DFT results

## bare C54-TiSi2(001), surface Ti atom (bonded to 6 Si, and to 2 O of the adsorbate; 0.1 Å above the adsorbate-free surface's top heavy atom) beside intact adsorbed RuO4, coverage 0.64 per nm²
PBEsol ΔSCF on r²SCAN+rVV10 geometries results
remark: its lab check passed, but had no case like this; the thin slab distorts; the surface is metastable, as it has a lower form; partly dissociated, with a bond stretched by over 18%; its calibration, in a metal, may not carry over; at best metastable, as a reacted form is lower; a bond of the surface opens
Ti 2p3/2 binding energy (referenced to the Fermi level, calibrated to one measured line): 454.32 eV

## TiN(111) with a mixed O/OH termination (O:OH = 2:1) filling all sites of the next N layer, surface Ti atom (bonded to 3 O, and to O and 2 Cl of the adsorbate; 1.1 Å above the adsorbate-free surface's top heavy atom) beside intact adsorbed MoOCl4, coverage 1.08 per nm²
r²SCAN ΔSCF on r²SCAN+rVV10 geometries results
remark: its lab check passed, but had no case like this; an idealized termination; its calibration, in a metal, may not carry over; a bond of the surface opens; may include a change of magnetic state
Ti 2p3/2 binding energy (referenced to the Fermi level, calibrated to one measured line): 454.85 eV

## bare anatase TiO2(101), surface Ti atom (bonded to 5 O, and to N of the adsorbate; 0.8 Å below the adsorbate-free surface's top heavy atom; one of 2 alike) beside the adsorbed product of the step Hf(NMe2)4 → Hf(NMe2)3* + NMe2*, coverage 0.86 per nm²
HSE06 ΔSCF on r²SCAN+rVV10 geometries results
remark: its lab check passed, but had no case like this; its calibration, in a metal, may not carry over; the product may have lower forms; less sure, as electrons probably drifted into a level that the hole pulls down; less sure for a transition metal in a compound
titanium 2p3/2 ionisation energy referred to the adsorbate-free surface's vacuum level after calibration against a single measured line: 463.39 eV

## TiN(001)–amorphous HfO2–TiN(001) junction with O added at an areal density of 5.2 nm⁻², Ti atom (bonded to 5 N at 2.00 to 2.13 Å and 1 F at 2.17 Å; bonded to the added F; 4.1 Å into the electrode from the electrode's outer plane) at interstitial F (2.3 Å into the electrode from the electrode's outer plane) in a stack
r²SCAN ΔSCF results
remark: atoms' shifts narrowly missed their lab check; one small model of the interface; the stack has a lower, rebuilt form; includes a wider rearrangement of the stack; atoms move off their sites; a lower structure may be missing
Ti 2p3/2 binding energy relative to the Fermi level, calibrated to one measured line: 454.96 eV
Ti 2p XPS chemical shift from the mean line of the electrode interior in the defect-free stack: -0.10 eV